DFT results

r²SCAN run on YbClF (P4/nmm) finished: ytterbium phonon band centre = 92 cm⁻¹, chlorine phonon band centre = 172 cm⁻¹, fluorine phonon band centre = 278 cm⁻¹
r²SCAN run on PrV2O6(IO3) (Pbcm) finished: praseodymium phonon band centre = 133 cm⁻¹, vanadium phonon band centre = 387 cm⁻¹, iodine phonon band centre = 204 cm⁻¹, oxygen phonon band centre = 426 cm⁻¹
r²SCAN run on IrSiTe (P2_1/c) finished: iridium phonon band centre = 149 cm⁻¹, silicon phonon band centre = 344 cm⁻¹, tellurium phonon band centre = 154 cm⁻¹
r²SCAN run on LaRh3B2 (P6/mmm) finished: lanthanum phonon band centre = 103 cm⁻¹, rhodium phonon band centre = 155 cm⁻¹, boron phonon band centre = 421 cm⁻¹
r2SCAN+U run on AlVO3 (P21/m) finished: aluminum phonon band centre = 456 cm⁻¹, vanadium phonon band centre = 302 cm⁻¹, oxygen phonon band centre = 501 cm⁻¹
r²SCAN run on Ta2Co (I4/mcm) finished: tantalum phonon band centre = 125 cm⁻¹, cobalt phonon band centre = 222 cm⁻¹
r2SCAN+rVV10 run on KAlH4P4O14 (P-1) finished: potassium phonon band centre = 127 cm⁻¹, aluminum phonon band centre = 418 cm⁻¹, hydrogen phonon band centre = 1561 cm⁻¹, phosphorus phonon band centre = 647 cm⁻¹, oxygen phonon band centre = 537 cm⁻¹
r²SCAN run on Ba3MoO6 (R-3) finished: barium phonon band centre = 103 cm⁻¹, molybdenum phonon band centre = 249 cm⁻¹, oxygen phonon band centre = 365 cm⁻¹
r²SCAN run on LiSbS2 (C2/c) finished: lithium phonon band centre = 171 cm⁻¹, antimony phonon band centre = 110 cm⁻¹, sulfur phonon band centre = 190 cm⁻¹
r²SCAN run on SrAlRuO6 (P312) finished: ⟨ωph⟩ = 379 cm⁻¹, ΘD from the first moment of the phonon DOS = 726 K, largest frequency gap in the phonon band structure = 32 cm⁻¹, E_ZPE = 70.4 meV atom⁻¹, gravimetric heat capacity at constant volume (298 K) = 0.532 J g⁻¹ K⁻¹
r2SCAN+rVV10 run on HgAsP (R3m) finished: mercury phonon band centre = 28 cm⁻¹, arsenic phonon band centre = 163 cm⁻¹, phosphorus phonon band centre = 280 cm⁻¹
r²SCAN run on Ca2Nb2O7 (C2/m) finished: calcium phonon band centre = 231 cm⁻¹, niobium phonon band centre = 272 cm⁻¹, oxygen phonon band centre = 419 cm⁻¹